DFT results

Ca3Ag8Zn3 in Immm by r²SCAN => colour CIELAB (L*) 91, colour CIELAB (a*) 0.00, colour CIELAB (b*) 3, colour CIELAB (C*) 3
AlTeSe₄ in P2/m by r2SCAN+rVV10 => colour CIELAB (L*) 68, colour CIELAB (a*) -2, colour CIELAB (b*) -3, colour CIELAB (C*) 3
Tl2AgAuTe2 in P-6m2 by r2SCAN+rVV10 => colour CIELAB (L*) 72, colour CIELAB (a*) -2, colour CIELAB (b*) -2, colour CIELAB (C*) 3
Ba2Pd6AgB in R-3m by r²SCAN => colour CIELAB (L*) 78, colour CIELAB (a*) 1, colour CIELAB (b*) 3, colour CIELAB (C*) 3
Cu₂Zn₈Al in C2/m by r²SCAN => colour CIELAB (L*) 94, colour CIELAB (a*) -1, colour CIELAB (b*) 5, colour CIELAB (C*) 5
In₃Sn in Immm by r²SCAN => colour CIELAB (L*) 95, colour CIELAB (a*) 0.00, colour CIELAB (b*) -1, colour CIELAB (C*) 1
Y₂RhSn₂ in C2/m by r²SCAN => colour CIELAB (L*) 73, colour CIELAB (a*) 2, colour CIELAB (b*) 2, colour CIELAB (C*) 3
TlAgHgF₆ in P4₂nm by r²SCAN => colour CIELAB (L*) 35, colour CIELAB (a*) 4, colour CIELAB (b*) 0.00, colour CIELAB (C*) 4
BaPd₃Pt₂ in P6/mmm by r²SCAN => colour CIELAB (L*) 81, colour CIELAB (a*) 2, colour CIELAB (b*) 1, colour CIELAB (C*) 2
Sc2CuAl in Fm-3m by r²SCAN => colour CIELAB (L*) 74, colour CIELAB (a*) 0.00, colour CIELAB (b*) 5, colour CIELAB (C*) 5
Y₃TiBi₅ in P6₃/mcm by r2SCAN+rVV10 => colour CIELAB (L*) 78, colour CIELAB (a*) 1, colour CIELAB (b*) 2, colour CIELAB (C*) 2
AuGa₅ in C2/m by r²SCAN => colour CIELAB (L*) 91, colour CIELAB (a*) 0.00, colour CIELAB (b*) -1, colour CIELAB (C*) 1